Calculations on the removal of one surface atom as SiCl4(g) on (2×1)-reconstructed Si(100) with one H on every dimer atom after H→Cl exchange of 6.8 per nm² (surface unit cell of 1.18 nm²) with RPBE//r2SCAN+rVV10 (remark: not checked against measurements; an upper bound) yield a removal energy (at the easiest site found, with any ligands taken from the surface) of 4.32 eV.